Computed values

When InP(111)B with an InSe(0001) (P6₃/mmc) overlayer is calculated with r²SCAN+rVV10 with HSE06 band edges, the valence offset (film less substrate) is -0.912 eV and the conduction offset (film less substrate) is -1.17 eV.